gas-phase dissociative electron attachment e⁻ + AlMe2(SH) → AlMe(SH)⁻ + CH3 by PBE0-D3(BJ)//ωB97X-D3(BJ) (remark: not checked against measurements) → thermochemical threshold energy at 0 K 2.05 eV
amorphous oxide with a metal composition of In:Ga:Zn = 4:2:3, O atom (bonded to 3 In and 1 Zn; 3.03 Å from the defect) at an O vacancy holding one H (charge -1; as H on metal; the missing O was bonded to 2 In and 2 Ga; nearest metals In at 1.5 Å, Zn at 1.7 Å, In at 2.3 Å, Ga at 2.8 Å and Ga at 3.7 Å) by r2SCAN (remark: not checked against measurements; a learned potential made the glass; metals trap two of the electrons, and in HSE06 such forms are almost never as stable as charge +1; without the cell's charged background, about 0.2 eV higher per unit of positive charge; with the core hole its sign may differ) → initial-state O 1s binding-energy shift (relative to its element's mean in the defect-free film) -0.20 eV, initial-state O 1s binding-energy shift (relative to the same atom without the defect) 0.14 eV